Calculated properties

At the GGA-PBEsol level, AuAsSSe (space group R3m) (at 3 GPa) shows a harmonic average of the effective mass of holes over crystal directions of 0.505 m_e.

At the SCAN level, Ba2TiSnO6 (barium titanium tin oxide) (space group P4/mmm) (+2.4% uniaxial strain parallel to [001]) (remark: doubtful) shows a harmonic average of the effective mass of holes over crystal directions of 1.163 m_e.

At the GGA-PBE level, thallium lead triiodide (space group Cmcm) (+4.5% shear deformation between [001] and [100]) shows a harmonic average of the effective mass of holes over crystal directions of 0.820 m_e, an energy relative to the unstrained structure of 1.334 meV per atom and a shearing stress of 0.216 GPa.

At the GGA-PBEsol level, TiSnSi2O8 (space group Immm) shows a harmonic average of the effective mass of holes over crystal directions of 1.597 m_e.

According to LDA, KO3Br (space group R3m) (+4.5% shear deformation between [0001] and [11-20]) has a harmonic average of the effective mass of holes over crystal directions of 0.777 m_e, an energy relative to the unstrained structure of 2.593 meV per atom and a shearing stress of 1.238 GPa.

According to GGA-PBEsol, ordered Cd0.25Zn0.75Te (space group P3m1) (-2.4% (0001) biaxial strain) has a harmonic average of the effective mass of holes over crystal directions of 0.237 m_e, an energy relative to the unstrained structure of 10.86 meV per atom and an avg. in-plane stress (+ = tension) of -2.422 GPa.

At the r²SCAN level, ordered Ga0.25Al0.75N (space group Cm) shows a harmonic average of the effective mass of holes over crystal directions of 0.704 m_e.

According to LDA, Hf3Si3N8 (space group P-6) (remark: doubtful) has a harmonic average of the effective mass of holes over crystal directions of 1.757 m_e.